Simulation summary

HSE06 on r2SCAN geometries predicts that an O atom (bonded to 2 In and 2 Zn; 2.60 Å from the defect) at interstitial H (charge -1; as H on metal; nearest metals Ga at 1.6 Å, Zn at 2.4 Å, Zn at 2.4 Å, Zn at 2.8 Å and In at 3.0 Å) in amorphous InGaZnO4 of low density (5.24 g/cm³) (remark: such values missed their lab check; a learned potential made the glass; usually not the lowest form at this charge) has a ¹⁷O quadrupolar coupling constant C_Q of 1.64 MHz.

rev-vdW-DF2 predicts that the dissociation of SiF$_3$N(CH$_3$)$_2$* into SiF$_2$N(CH$_3$)$_2$* and F* on Si-terminated hexagonal MoSi$_2$(10$\bar{1}$1) has a d(Si–F) at the transition state for the bond being cleaved of 1.96 Å, a ν$_{imag}$ of the transition state (magnitude, slab frozen) of 150 cm^-1, a net atomic Bader charges summed over the adsorbate in the transition state of -0.91 e and a zero-point energy contribution to the forward activation barrier of -0.01 eV.

ωB97M-V/SMD//B3LYP-D4 predicts that the intermediate in the aqueous cleavage of the Si-N bond of Si(OH)-NH at a corner of the cage Si4(NH)6, whose other corners bear H (a cluster model of silicon nitride) by HF (3 further explicit waters, etchant at 1 mol/L, associative path; at this point: adduct) has a Wiberg bond order (WBO) of the silicon–nitrogen bond to the leaving group of 0.37, an IAO charge on the central Si atom of 1.80 e, an IAO charge q(N) of the leaving atom of -0.95 e and a Wiberg index of the Si–F bond just formed of 0.50.

DFT (r2SCAN) gives an O atom (bonded to 2 In and 1 Ga; to 4 In without the defect; 1.97 Å from the defect) at an O vacancy (charge +2; the missing O was bonded to 1 In and 2 Ga; nearest metals Ga at 1.8 Å, In at 2.3 Å, Ga at 2.7 Å, Ga at 2.8 Å and In at 3.2 Å) in amorphous InGaO_x (In/Ga = 1/1) (remark: not checked against measurements; a learned potential made the glass; includes a lasting rearrangement of the glass; without the cell's charged background, about 0.2 eV higher per unit of positive charge; with the core hole its sign may differ) an initial-state O 1s core-level binding energy shift relative to the O average in the defect-free film of -0.10 eV and an initial-state O 1s core-level shift (CLS) from the same atom's binding energy in the pristine structure of 0.11 eV.